Simulation summary

When CdGaSbTe [R3m] is calculated with HSE06, the calculated E_gap is 0.68 eV.
We ran r2SCAN on CHfNZr [R3m] and found that its volume is 12.3 Å^3/atom.